## α-cristobalite SiO2(101) with 4.9 single silanols per nm², band of the bend of OH bonded to Si (mixed with the Si-O stretch of OH bonded to Si; motion of the slab's own bonds; the lower in wavenumber of 2 such; 3 modes per cell) at the reacting site after the step B-O-H* + HfCl4 → B-O-HfCl3* + HCl (earlier: BCl3 binds at O-H and loses Cl as HCl, then H2O replaces the grafted group's Cl with OH, releasing HCl (twice)), 1.6 nm² cell
rev-vdW-DF2 results
remark: not checked against measurements; the product may have lower forms
IR intensity per cell with the field normal to the surface: 200 km/mol